Relaxed structures from a DFT study of these cases:
- N on O's site with added F near the interface of amorphous Al2O3 on amorphous InGaZnO4
- N on O's site near the interface of amorphous Al2O3 on amorphous InGaZnO4

They can include metastable forms and reference structures, such as a clean host or a free molecule. Learned potentials proposed many of the starting structures, and made any amorphous part.

A periodic cell (Al52FGa20In20NO157Zn20, charge -1, net moment 1 μB), relaxed in HSE06:
271
Lattice="11 0 0 0 11 0 0 0 25.6374" pbc="T T T"
O 7.442 9.429 0.225
O 0.265 9.801 0.181
Ga 8.265 3.624 0.349
In 2.485 3.772 0.456
O 5.494 7.083 0.614
Zn 3.513 0.379 0.679
Zn 6.949 0.27 0.778
In 9.341 9.04 0.877
O 9.039 5.184 1.03
In 10.916 6.058 1.05
Ga 5.673 5.151 1.07
O 1.325 7.604 1.121
O 5.799 3.099 1.205
In 3.455 7.314 1.188
O 3.795 5.131 1.492
O 0.28 0.829 1.645
O 2.864 1.991 1.554
Zn 10.887 2.754 1.62
O 8.967 2.574 1.74
O 3.266 9.687 1.717
Zn 1.343 9.479 1.861
O 0.889 4.378 1.972
O 8.738 10.518 2.328
O 9.432 7.615 2.384
O 6.007 0.433 2.522
O 6.544 5.534 2.632
Ga 5.691 2.24 2.815
Zn 8.442 5.861 2.818
Ga 10.285 0.222 3.023
O 3.828 7.249 3.291
Ga 2.604 1.889 3.363
Zn 3.853 4.714 3.502
O 0.291 9.67 3.505
O 0.489 6.548 3.569
In 4.072 9.514 3.611
O 4.189 2.761 3.748
Zn 8.77 2.751 3.667
Ga 0.652 4.557 3.806
O 1.004 2.603 3.924
In 7.311 10.377 3.877
Ga 10.195 8.069 4.03
O 5.968 8.857 3.966
O 6.916 2.725 4.11
O 9.802 4.379 4.157
In 5.879 6.728 4.241
O 2.903 0.313 4.345
O 9.786 1.158 4.511
Zn 2.216 7.01 4.579
O 2.254 4.951 4.65
O 8.079 6.535 4.779
O 5.055 4.952 5.064
O 8.956 9.175 5.084
Zn 1.452 10.057 5.113
O 2.921 8.816 5.236
O 0.285 7.601 5.468
Ga 6.001 3.411 5.578
O 7.258 0.206 5.749
Zn 0.356 2.237 5.751
In 8.986 4.902 6.005
Zn 3.468 1.102 6.206
In 9.313 10.997 6.241
O 5.817 7.31 6.375
F 3.179 6.513 6.51
In 7.899 7.891 6.457
O 4.924 2.292 6.579
In 2.709 4.378 6.64
O 0.388 10.683 6.588
O 2.04 2.371 6.691
O 9.958 3.018 6.885
N 7.219 4.174 6.863
In 4.065 8.379 6.933
O 4.377 10.531 7.19
Zn 5.803 5.539 7.333
Zn 0.275 6.771 7.264
O 0.839 4.974 7.357
O 9.224 6.504 7.45
In 6.46 0.053 7.681
O 1.585 8.07 7.853
O 4.246 4.524 8.019
O 7.27 9.097 8.016
O 8.596 0.648 8.072
In 8.168 2.745 8.142
Ga 0.826 9.704 8.1
Ga 4.669 2.767 8.492
In 0.198 3.531 8.705
O 6.322 1.943 8.776
O 10.222 9.375 8.946
O 4.25 8.517 8.999
Zn 8.336 5.769 9.138
Ga 3.939 10.499 9.102
O 3.577 1.405 9.164
O 6.247 6.198 9.268
O 2.073 10.23 9.346
O 9.188 4.027 9.506
O 10.961 1.59 9.55
Zn 2.369 7.76 9.611
In 6.358 8.373 9.746
Zn 1.75 1.08 9.897
O 5.699 10.514 9.854
In 9.547 0.128 9.98
O 1.782 3.999 10.005
Ga 4.916 5.386 10.338
O 4.726 3.557 10.398
O 8.436 7.28 10.393
Ga 10.099 8.128 10.359
O 0.609 7.109 10.53
Zn 6.266 1.329 10.642
O 3.423 6.531 10.676
O 8.191 1.434 10.768
Ga 3.048 3.144 11.141
O 9.864 9.582 11.505
In 9.237 2.948 11.607
In 1.328 5.437 11.61
O 2.264 1.577 11.699
O 3.416 9.361 11.895
O 5.581 6.035 12.029
Ga 4.303 7.581 12.004
O 5.952 8.59 11.969
O 10.945 3.875 12.12
Zn 7.673 6.362 12.065
O 5.292 1.304 12.288
O 8.179 4.564 12.433
Zn 4.999 10.421 12.373
O 2.94 4.38 12.482
O 10.231 1.298 12.881
Ga 1.07 1.376 13.068
Ga 9.855 9.026 13.241
O 8.354 7.828 13.32
Zn 4.433 5.01 13.424
Ga 2.313 9.13 13.354
O 3.339 7.336 13.53
O 0.594 8.304 13.535
O 0.682 5.626 13.725
Ga 5.965 2.104 13.753
Ga 6.724 8.509 13.797
O 7.804 2.243 13.908
Al 0.03 4.03 13.883
O 1.601 10.819 13.907
O 5.913 3.92 14.051
Al 7.817 4.088 14.09
O 6.255 10.239 14.095
O 1.089 2.705 14.341
Al 0.685 6.995 14.742
O 9.549 9.98 14.748
In 9.341 1.097 14.81
O 9.539 3.912 14.862
O 7.526 5.6 15.072
O 3.139 9.243 15.117
O 5.774 7.63 15.229
Al 3.699 7.524 15.345
O 5.326 1.478 15.411
O 4.176 5.717 15.392
Al 1.986 10.473 15.639
O 10.255 7.256 15.721
Al 6.203 10.96 15.696
Al 5.879 5.668 15.828
O 2.035 6.79 15.809
O 3.106 3.425 15.895
Al 1.43 2.559 16.113
Al 8.679 6.51 16.102
O 7.833 0.332 16.248
Al 2.533 5.076 16.154
Al 9.876 8.994 16.229
O 2.275 1.024 16.319
O 10.575 1.902 16.427
O 0.747 4.285 16.449
O 8.208 8.249 16.409
O 0.559 9.667 16.386
Al 4.62 2.771 16.456
Al 9.887 3.596 16.687
O 5.783 4.093 16.796
O 5.564 9.767 16.816
Al 6.524 8.213 16.941
O 8.947 5.141 17.233
O 8.111 2.807 17.253
O 4.003 7.694 17.325
O 6.665 6.386 17.376
Al 7.312 4.31 17.635
O 2.787 10.197 17.736
Al 7.916 1.159 17.791
O 2.631 5.233 17.923
Al 4.239 9.33 17.879
O 4.325 1.938 17.964
O 1.557 2.527 18.127
Al 1.061 9.586 18.08
Al 2.67 1.062 18.163
Al 2.776 6.902 18.359
O 10.17 9.073 18.446
O 10.311 3.48 18.536
Al 1.141 4.319 18.483
O 1.396 7.957 18.594
O 6.51 0.534 18.678
Al 10.913 1.781 18.699
O 6.729 8.482 18.732
O 9.348 0.791 18.751
O 0.864 0.163 18.865
O 0.114 5.748 18.854
Al 9.467 5.037 19.202
Al 7.198 6.765 19.157
O 7.451 4.735 19.343
O 8.94 6.83 19.337
Al 10.7 7.42 19.25
Al 5.14 1.501 19.496
Al 9.495 10.265 19.62
O 4.566 9.341 19.668
Al 6.394 9.952 19.808
O 3.364 0.885 19.911
O 3.465 6.753 19.984
O 1.838 4.236 20.304
O 5.954 6.374 20.38
O 0.435 1.855 20.489
O 5.99 2.786 20.487
O 8.017 10.136 20.507
Al 0.971 0.144 20.732
Al 6.151 4.606 20.801
Al 4.848 7.746 20.785
O 5.59 0.336 20.9
O 9.747 4.687 20.924
O 2.096 9.73 20.862
Al 2.932 5.434 21.025
O 0.111 7.444 20.98
Al 3.772 10.469 20.955
O 10.456 10.273 21.059
Al 1.294 2.994 21.437
O 6.204 8.768 21.477
O 4.351 4.524 21.63
Al 6.58 1.638 21.844
Al 0.043 5.741 21.78
Al 1.681 8.12 21.753
O 1.81 6.229 22.137
O 3.605 8.19 22.053
Al 7.594 9.597 22.137
O 8.248 2.291 22.247
O 7.181 4.804 22.32
Al 8.877 4.154 22.385
O 0.979 0.392 22.544
O 2.658 2.425 22.509
O 0.381 3.921 22.599
O 3.877 10.916 22.759
Al 4.124 3.329 22.924
Al 10.608 10.153 22.852
O 6.988 0.06 23.035
O 9.041 9.003 22.984
O 9.744 5.879 23.055
O 5.582 2.344 23.161
Al 2.453 0.803 23.293
O 0.779 8.788 23.25
O 5.02 6.361 23.59
Al 6.564 5.677 23.74
Al 9.219 7.38 23.737
Al 4.107 7.808 23.676
Al 5.345 10.761 23.763
Al 8.679 1.656 23.858
O 9.96 0.438 24.165
O 9.292 3.465 24.202
O 5.297 9.054 24.25
Al 0.075 3.849 24.295
O 7.541 7.094 24.265
O 4.033 3.427 24.699
O 2.802 7.909 24.822
O 2.133 0.419 24.938
Al 1.033 8.302 24.973
Al 5.671 2.554 25.067
O 6.664 4.516 25.118
O 1.016 5.064 25.115
O 7.498 1.893 25.19
O 10.256 7.58 25.155
Al 6.446 8.139 25.237
O 5.178 0.718 25.269
O 0.544 2.478 25.295
Al 0.423 0.642 25.449

A periodic cell (Al52FGa20In20NO157Zn20, charge -2), relaxed in HSE06:
271
Lattice="11 0 0 0 11 0 0 0 25.6374" pbc="T T T"
O 7.473 9.419 0.203
O 0.261 9.806 0.202
Ga 8.282 3.638 0.354
In 2.493 3.802 0.483
O 5.496 7.101 0.58
Zn 3.518 0.413 0.705
Zn 7.068 0.28 0.817
In 9.341 9.005 0.942
O 9.025 5.212 1.006
Ga 5.71 5.194 1.071
In 10.911 6.077 1.071
O 1.338 7.61 1.141
O 5.825 3.145 1.197
In 3.468 7.343 1.189
O 3.824 5.16 1.48
O 2.864 2.027 1.588
O 0.283 0.822 1.688
O 8.998 2.601 1.74
Zn 10.939 2.765 1.729
O 3.231 9.726 1.738
Zn 1.311 9.476 1.903
O 0.889 4.45 2.027
O 8.682 10.579 2.246
O 9.556 7.569 2.429
O 5.996 0.481 2.486
O 6.574 5.617 2.629
Ga 5.691 2.275 2.791
Zn 8.486 5.846 2.847
Ga 10.229 0.19 3.024
O 3.851 7.276 3.274
Ga 2.614 1.945 3.408
Zn 3.918 4.767 3.481
In 3.998 9.546 3.643
O 0.26 9.661 3.55
Zn 8.759 2.775 3.662
O 4.219 2.798 3.751
O 0.994 2.646 3.927
Ga 0.657 4.67 3.87
In 7.219 10.479 3.909
O 0.52 6.614 3.951
O 5.892 8.937 3.956
O 6.899 2.762 4.096
O 9.777 4.418 4.132
Ga 10.22 8.009 4.186
In 5.966 6.824 4.287
O 2.885 0.373 4.416
O 9.77 1.194 4.485
Zn 2.333 6.963 4.539
O 2.336 4.877 4.645
O 8.127 6.585 4.791
O 8.74 9.385 4.888
O 5.107 5.037 5.029
Zn 1.412 10.134 5.121
O 2.825 8.81 5.239
Ga 5.943 3.444 5.546
Zn 0.321 2.229 5.717
O 7.171 0.407 5.78
In 8.934 4.89 6.001
O 10.432 8.052 6.032
In 9.273 0.006 6.187
Zn 3.351 1.132 6.374
F 3.251 6.488 6.436
O 5.887 7.389 6.399
In 8.215 7.93 6.499
O 4.575 2.64 6.568
In 2.822 4.34 6.649
O 0.377 10.794 6.597
N 7.165 4.129 6.835
O 1.883 2.401 6.859
O 9.941 3.047 6.853
In 4.059 8.373 6.914
Zn 0.285 6.763 7.149
O 4.369 10.558 7.174
O 0.933 5.015 7.321
Zn 5.881 5.612 7.319
O 9.153 6.312 7.561
In 6.492 10.985 7.699
O 1.678 8.058 7.776
O 7.381 9.088 8.032
Ga 0.806 9.644 8
O 8.621 0.64 8.055
In 8.161 2.725 8.1
O 4.29 4.676 8.205
Ga 4.649 2.822 8.547
In 0.281 3.475 8.581
O 6.279 1.926 8.686
O 10.249 9.345 8.937
O 4.287 8.512 8.984
O 3.559 1.397 9.13
Ga 3.934 10.481 9.085
Zn 8.324 5.691 9.211
O 6.278 6.198 9.275
O 2.061 10.206 9.276
O 9.198 3.947 9.497
O 10.943 1.607 9.599
Zn 2.352 7.769 9.572
In 6.397 8.338 9.717
O 5.709 10.507 9.827
In 9.551 0.102 9.946
Zn 1.729 1.037 9.872
O 1.804 3.957 9.975
Ga 4.822 5.36 10.164
Ga 10.097 8.1 10.338
O 4.733 3.505 10.437
O 8.439 7.256 10.417
O 0.612 7.096 10.509
Zn 6.257 1.336 10.599
O 3.375 6.517 10.643
O 8.176 1.391 10.757
Ga 3.034 3.1 11.146
In 9.279 2.932 11.5
O 9.858 9.558 11.485
In 1.334 5.412 11.559
O 2.261 1.524 11.686
O 5.545 6.003 11.946
O 3.416 9.341 11.868
Zn 7.621 6.312 12.041
Ga 4.303 7.544 11.96
O 5.952 8.569 11.955
O 10.968 3.846 12.092
O 5.303 1.273 12.271
Zn 5.013 10.393 12.332
O 8.195 4.522 12.406
O 2.92 4.345 12.479
O 10.232 1.288 12.872
Ga 1.067 1.349 13.057
Ga 9.845 8.987 13.209
Zn 4.458 4.98 13.344
O 8.347 7.787 13.316
Ga 2.324 9.111 13.337
O 3.352 7.329 13.507
O 0.597 8.288 13.52
Ga 5.964 2.078 13.739
O 0.677 5.603 13.695
Al 0.034 4.002 13.848
Ga 6.72 8.486 13.774
O 7.793 2.214 13.942
O 1.604 10.796 13.906
O 5.916 3.899 14.025
Al 7.833 4.052 14.064
O 6.262 10.216 14.088
O 1.093 2.683 14.332
Al 0.693 6.967 14.71
O 9.546 9.956 14.712
In 9.346 1.077 14.793
O 9.553 3.894 14.848
O 7.531 5.565 15.056
O 3.133 9.216 15.115
O 5.781 7.605 15.219
Al 3.704 7.496 15.322
O 5.327 1.453 15.405
O 4.179 5.691 15.369
Al 1.98 10.447 15.637
O 10.26 7.232 15.689
Al 6.213 10.938 15.687
Al 5.88 5.635 15.803
O 2.038 6.763 15.785
O 3.108 3.398 15.896
Al 1.43 2.538 16.105
Al 2.544 5.055 16.14
Al 8.687 6.482 16.074
O 7.844 0.301 16.249
Al 9.875 8.968 16.174
O 2.267 0.999 16.321
O 10.578 1.884 16.42
O 8.22 8.22 16.405
O 0.542 9.652 16.392
Al 4.624 2.743 16.451
O 0.753 4.264 16.453
Al 9.894 3.579 16.675
O 5.787 4.067 16.784
O 5.569 9.745 16.808
Al 6.528 8.188 16.928
O 8.116 2.788 17.249
O 8.955 5.124 17.22
O 4.008 7.672 17.318
O 6.668 6.359 17.364
Al 7.318 4.295 17.622
O 2.783 10.172 17.734
Al 7.926 1.139 17.787
O 2.638 5.218 17.914
Al 4.241 9.31 17.87
O 4.327 1.912 17.961
O 1.562 2.511 18.13
Al 1.049 9.567 18.089
Al 2.667 1.039 18.165
Al 2.785 6.884 18.358
O 10.313 3.465 18.533
Al 1.146 4.305 18.473
O 10.189 9.058 18.494
O 1.404 7.935 18.588
O 6.517 0.516 18.676
Al 10.919 1.771 18.705
O 6.737 8.462 18.721
O 9.355 0.779 18.756
O 0.873 0.154 18.87
O 0.118 5.733 18.853
Al 7.204 6.745 19.146
Al 9.474 5.018 19.205
O 7.459 4.715 19.334
O 8.945 6.807 19.341
Al 10.706 7.405 19.258
Al 5.144 1.479 19.496
Al 9.502 10.258 19.638
O 4.571 9.325 19.662
Al 6.4 9.931 19.803
O 3.367 0.865 19.913
O 3.472 6.739 19.986
O 1.841 4.231 20.308
O 5.958 6.356 20.367
O 0.443 1.853 20.495
O 5.993 2.768 20.485
O 8.018 10.126 20.51
Al 0.98 0.142 20.741
Al 6.156 4.589 20.795
Al 4.856 7.731 20.786
O 5.592 0.318 20.899
O 9.762 4.67 20.93
O 2.094 9.72 20.864
Al 2.937 5.425 21.03
O 0.119 7.433 20.987
Al 3.777 10.45 20.965
O 10.457 10.286 21.078
Al 1.299 2.992 21.447
O 6.215 8.749 21.469
O 4.357 4.512 21.629
Al 6.583 1.625 21.85
Al 0.054 5.733 21.793
Al 1.681 8.119 21.764
O 3.612 8.203 22.048
O 1.823 6.229 22.145
Al 7.593 9.592 22.143
O 8.251 2.288 22.251
O 7.187 4.802 22.31
Al 8.882 4.156 22.392
O 2.665 2.423 22.515
O 0.995 0.391 22.55
O 0.403 3.925 22.62
O 3.881 10.918 22.77
Al 4.128 3.326 22.934
Al 10.614 10.164 22.871
O 6.982 0.058 23.033
O 9.047 9.01 22.987
O 9.747 5.887 23.053
O 5.589 2.344 23.164
Al 2.459 0.807 23.312
O 0.781 8.791 23.262
O 5.023 6.372 23.553
Al 6.565 5.685 23.724
Al 9.229 7.389 23.744
Al 4.112 7.82 23.676
Al 5.347 10.78 23.786
Al 8.697 1.67 23.865
O 9.974 0.453 24.171
O 9.306 3.471 24.195
O 7.542 7.101 24.241
O 5.305 9.065 24.243
Al 0.089 3.845 24.321
O 4.034 3.43 24.705
O 2.808 7.926 24.824
O 2.132 0.439 24.959
Al 1.036 8.317 24.995
Al 5.68 2.563 25.074
O 6.673 4.532 25.1
O 1.023 5.069 25.135
O 7.513 1.902 25.195
O 10.262 7.585 25.166
Al 6.462 8.153 25.22
O 5.179 0.739 25.281
O 0.54 2.49 25.346
Al 0.424 0.653 25.494

A periodic cell (Al52Ga20In20NO157Zn20, charge +7), relaxed in HSE06:
270
Lattice="11 0 0 0 11 0 0 0 25.6374" pbc="T T T"
Ga 8.222 3.608 0.097
O 0.264 9.741 0.199
O 7.496 9.381 0.32
In 2.486 3.79 0.468
Zn 3.466 0.523 0.633
Zn 6.896 0.202 0.693
O 5.629 7.122 0.677
In 10.903 5.946 0.826
Ga 5.707 5.208 0.88
In 9.384 8.905 0.94
O 8.997 5.063 0.953
In 3.528 7.333 1.067
O 1.388 7.497 1.119
O 5.846 3.208 1.158
Zn 10.64 2.671 1.432
O 3.845 5.176 1.48
O 0.117 0.793 1.64
O 2.999 2.126 1.67
Zn 1.488 9.443 1.704
O 3.339 9.885 1.719
O 8.641 2.588 1.814
O 0.75 4.212 1.935
O 9.806 7.243 2.303
O 6.506 0.674 2.568
Ga 6.7 2.513 2.596
O 6.414 5.45 2.683
Zn 8.502 5.648 2.738
O 8.939 10.056 2.683
O 4.177 7.569 3.099
Ga 10.498 10.879 3.09
Zn 4.6 4.666 3.288
Ga 3.294 2.14 3.423
O 0.648 9.406 3.504
Zn 9.3 2.668 3.69
Ga 0.809 4.552 3.717
Ga 10.888 7.634 3.703
In 3.891 9.724 3.652
O 4.992 2.797 3.872
In 6.138 7.171 3.866
O 1.23 6.324 3.955
O 10.003 4.444 4.146
In 7.408 10.626 4.092
O 7.488 3.141 4.204
O 1.981 3.234 4.343
O 10.365 1.192 4.416
O 5.831 9.292 4.417
O 3.013 0.613 4.468
Zn 2.986 6.877 4.487
O 8.122 6.575 4.576
O 3.987 5.287 5.067
Zn 1.154 1.386 5.261
O 3.061 8.692 5.329
Ga 6.21 2.643 5.503
O 10.552 7.815 5.49
O 8.684 9.953 5.58
Zn 1.149 9.086 5.668
In 8.743 4.802 5.757
O 7.056 1.022 5.91
O 5.946 7.008 5.964
In 8.486 7.981 6.232
In 2.802 4.056 6.255
In 9.515 0.639 6.444
Zn 3.552 1.013 6.372
In 4.904 8.675 6.465
O 0.492 10.753 6.482
O 4.619 2.654 6.582
Zn 5.464 5.334 6.616
O 7.01 4.037 6.714
O 9.621 2.775 6.781
O 1.978 2.179 6.872
Zn 0.281 6.59 6.907
O 1.02 4.833 6.981
O 4.64 10.658 7.13
O 9.239 6.217 7.313
O 7.009 8.913 7.545
O 1.185 8.199 7.579
In 6.707 0.034 7.787
In 0.414 3.07 8.045
O 4.209 4.784 7.987
Ga 0.694 9.998 8.194
In 8.079 2.92 8.31
O 8.579 0.782 8.483
Ga 4.617 2.858 8.506
O 4.289 8.356 8.47
O 6.28 2.06 8.849
Ga 4.026 10.273 8.919
O 0.313 0.945 8.951
Zn 2.409 7.811 8.982
O 10.1 9.457 8.986
O 3.816 1.228 9.224
Zn 9.516 5.844 9.229
O 9.666 3.869 9.293
O 2.222 9.977 9.301
In 6.286 8.196 9.387
O 5.789 10.29 9.698
Ga 4.042 5.449 9.752
Zn 1.978 0.908 9.946
O 1.348 3.373 9.959
O 8.099 7.415 10.136
In 9.777 0.197 10.187
O 4.327 3.657 10.233
O 7.193 4.662 10.22
O 2.523 6.354 10.165
Ga 9.792 8.251 10.342
Zn 5.534 1.192 10.488
O 5.205 6.713 10.484
O 10.754 6.732 10.454
In 10.573 3.252 11.085
Ga 2.795 3.186 11.156
O 7.934 2.981 11.328
N 7.589 4.152 11.252
O 9.688 9.594 11.599
O 2.383 1.503 11.742
O 10.484 1.336 11.811
Ga 4.317 7.64 11.865
O 3.644 9.433 11.885
In 1.314 6.022 11.989
Zn 7.498 6.966 11.958
O 5.42 1.081 12.315
O 7.714 4.895 12.297
O 2.773 4.482 12.373
O 10.724 4.651 12.466
O 5.957 8.007 12.622
Zn 5.082 10.264 12.82
O 2.848 7.219 12.851
Ga 1.048 1.209 12.964
Ga 2.277 9.027 13.178
Ga 9.827 9 13.34
O 8.416 7.803 13.457
O 0.486 8.123 13.472
Ga 5.958 1.997 13.757
O 5.785 3.827 13.802
O 1.438 10.635 13.768
Zn 3.909 4.404 13.862
O 7.772 2.243 14.021
O 0.705 2.53 14.163
Al 7.646 4.077 14.172
Al 10.99 4.196 14.217
O 1.117 5.58 14.303
Ga 6.844 8.413 14.28
O 6.306 10.184 14.313
O 9.482 10.053 14.787
O 9.332 4.073 14.86
O 3.117 9.138 14.902
O 7.282 5.637 15.017
Al 0.63 7.145 14.987
In 9.063 1.059 15.089
O 3.966 5.809 15.288
O 5.224 1.476 15.403
O 5.566 7.622 15.462
O 2.983 3.469 15.589
Al 3.65 7.592 15.647
Al 1.945 10.365 15.571
O 10.094 7.27 15.798
Al 5.675 5.759 15.885
Al 6.059 10.974 15.881
Al 1.222 2.463 16.009
Al 2.205 5.138 15.967
O 2.153 0.989 16.137
Al 8.511 6.475 16.079
O 1.965 7.027 16.091
O 0.514 4.163 16.162
O 7.95 8.268 16.213
Al 9.718 9.012 16.331
O 0.509 9.527 16.255
O 7.693 0.276 16.443
O 10.403 1.89 16.407
Al 4.442 2.791 16.41
Al 9.713 3.602 16.712
O 5.62 4.126 16.702
O 5.399 9.759 16.927
Al 6.367 8.205 17.085
O 8.812 5.137 17.218
O 7.949 2.823 17.25
O 6.593 6.355 17.423
O 3.949 7.681 17.465
O 2.667 10.156 17.548
Al 7.145 4.354 17.64
O 2.438 5.155 17.758
Al 7.77 1.215 17.935
O 4.153 1.948 17.898
O 1.438 2.512 17.973
Al 4.09 9.339 17.998
Al 0.937 9.559 17.982
Al 2.529 1.026 18.083
Al 2.579 6.827 18.31
O 9.995 9.118 18.27
O 10.237 3.471 18.502
Al 1.098 4.256 18.586
O 1.261 7.979 18.612
O 6.342 0.554 18.714
Al 10.818 1.767 18.696
O 0.799 0.148 18.753
O 9.251 0.828 18.784
O 0.064 5.707 18.831
O 6.698 8.477 18.8
Al 9.388 5.018 19.201
Al 7.146 6.746 19.223
O 8.891 6.823 19.307
Al 10.632 7.376 19.256
O 7.364 4.738 19.35
Al 4.966 1.51 19.475
Al 9.384 10.26 19.582
O 4.484 9.338 19.714
O 3.263 0.815 19.832
O 3.343 6.699 19.925
Al 6.298 9.958 19.872
O 1.857 4.16 20.269
O 0.432 1.823 20.418
O 5.838 2.806 20.427
O 5.86 6.374 20.393
O 7.934 10.181 20.514
Al 0.928 0.101 20.672
Al 6.048 4.606 20.791
Al 4.75 7.729 20.753
O 2.043 9.699 20.836
O 5.48 0.354 20.947
O 9.687 4.657 20.903
Al 2.877 5.414 21.036
O 0.032 7.409 20.973
O 10.421 10.212 20.961
Al 3.692 10.458 20.99
Al 1.284 2.931 21.415
O 6.128 8.783 21.486
O 4.299 4.545 21.692
Al 1.62 8.075 21.713
Al 6.481 1.69 21.751
Al 10.982 5.699 21.777
O 3.541 8.148 22.026
O 1.737 6.197 22.121
Al 7.555 9.569 22.131
O 8.152 2.26 22.166
Al 8.799 4.088 22.34
O 7.122 4.792 22.26
O 0.91 0.369 22.496
O 2.623 2.377 22.506
O 0.366 3.879 22.532
Al 10.562 10.104 22.775
O 3.801 10.868 22.796
Al 4.063 3.304 22.934
O 9.023 8.973 22.918
O 7.046 0.071 23.085
O 5.507 2.272 23.146
O 9.724 5.835 23.058
O 0.744 8.762 23.217
Al 2.37 0.765 23.288
Al 6.548 5.735 23.633
Al 4.115 7.908 23.64
Al 8.474 1.393 23.709
O 5.01 6.448 23.71
Al 9.231 7.367 23.669
Al 5.324 10.828 23.731
O 9.881 0.337 24.117
O 9.243 3.443 24.102
Al 0.028 3.75 24.204
O 7.554 7.113 24.205
O 5.335 9.118 24.247
O 4.013 3.406 24.719
O 2.824 8.024 24.817
Al 1.03 8.292 24.918
O 2.054 0.463 24.959
Al 5.647 2.549 25.031
O 6.644 4.542 24.983
O 1.039 4.935 25.043
O 7.462 1.881 25.133
O 10.265 7.544 25.121
Al 6.487 8.157 25.177
O 5.178 0.728 25.297
O 0.386 2.404 25.281
Al 0.309 0.575 25.407
